RPBE predicts that Fe_4 cluster on TiN(111) with O at 100% of the next-layer N sites (lowest form found, unreacted with the surface) (remark: the same calculation in r2SCAN+rVV10 missed its lab check; rests on an intact structure that is metastable against reacting with the surface; an idealized termination) has a dissociation energy for loss of one atom as an isolated adatom of 0.66 eV.
RPBE predicts that a cluster of 4 Ni atoms on the bare RuO$_2$(110) surface (lowest form found, unreacted with the surface) (remark: the same calculation in r2SCAN+rVV10 missed its lab check; rests on an intact structure that is metastable against reacting with the surface; the slab's magnetism may be an artefact) has a dissociation energy for loss of one atom as an isolated adatom of 1.03 eV and a ΔE of fission into supported clusters of size 2 and 2 of 1.46 eV.